crystal & symmetry & functional & remark & elastic stiffness coefficient c$_{11}$ [GPa] & elastic stiffness coefficient c$_{12}$ [GPa] & elastic stiffness coefficient c$_{13}$ [GPa] & elastic stiffness coefficient c$_{33}$ [GPa] & elastic stiffness coefficient c$_{44}$ [GPa] \\
\hline
NaICl$_2$ & #166 & PET-OMat-S (machine-learned potential) & doubtful: the cell is unstable against strain in DFT & 5.85 & 22.63 & 3.08 & 11.73 & 4.65 \\